Computed values

| compound | space group | case | experiment | theory | result |
|---|---|---|---|---|---|
| HfMn₂ | #194 | - | - | LAK | density of states within about 0.4 eV of the Fermi energy 1.119 states/eV per atom |
| W2SeTe3 | - | sheet, +3% uniaxial strain in its plane, at right angles to a shortest lattice vector | - | rev-vdW-DF2 | E_strain 8.860 meV per atom; uniaxial membrane stress (negative in compression) 2.587 N/m |
| RePdAgIn | #216 | - | - | revPBE | lowest zone-centre optic mode frequency (negative when imaginary) 99.91 1/cm |
| potassium tetrabromopalladate(II) | #123 | - | - | DFT (PBE) | electron band mass 0.85 m₀ |
| cubic calcium titanate | - | - | CaTiO3 (orthorhombic perovskite, Pnma): smallest direct gap 3.5 eV (Gamma-Gamma, approximate) | DFT (PBEsol) | computed minimum direct energy gap 2.294 eV |
| ordered GaP₀.₂₅As₀.₂₅Sb₀.₅ | #6 | ε_[100] = +2.4%, uniaxial | - | PBE+D3 | E_strain 3.095 meV per atom; uniaxial stress (tension positive) 1.626 GPa |
| Ge₂V₂Te₅ | #164 | - | - | rev-vdW-DF2 | ρ 6.343 g/cm³; average nearest-neighbour interatomic distance 2.822 Å; unit-cell edge length a 4.036 Å; unit-cell edge length c 16.43 Å; average distance from the V site to its 6 nearest neighbors 2.796 Å |
| LaOH | #70 | external pressure of 9 GPa | - | HSE06 hybrid DFT | computed band gap 3.1 eV |
| zirconium trisulfide | #11 | biaxially strained by +2% in the (001) plane, cell otherwise fixed | - | DFT-LDA | E_strain 8.035 meV per atom; mean in-plane stress (negative in compression) 3.138 GPa |
| ZnGa₂Se₂Te₂ | #5 | - | - | SevenNet-l3i5 (machine-learned potential) | lowest zone-centre optic mode frequency (negative when imaginary) 62.76 1/cm |
| Ga₃NO₃ | #176 | biaxially strained by +1% in the (0001) plane, cell otherwise fixed | - | DFT (PBEsol) | E_strain 2.423 meV per atom; mean in-plane stress (negative in compression) 3.227 GPa |
| PbSnSSe | #25 | - | - | DFT (PBE) | B_0 41 GPa |